DFT results

According to GGA-PBEsol, B2 PdAl [Pm-3m] (+1.2% biaxial strain in the (001) plane) (remark: doubtful: the k-mesh, or the interpolation on it, may be too coarse; without LO-TO splitting) has a maximum zone-center phonon frequency (no LO-TO splitting) of 236 cm⁻¹.